First-principles data

K2TbDyS4 (P2/m) by HSE (remark: 4f levels left out) -> calculated min. direct gap 3.20 eV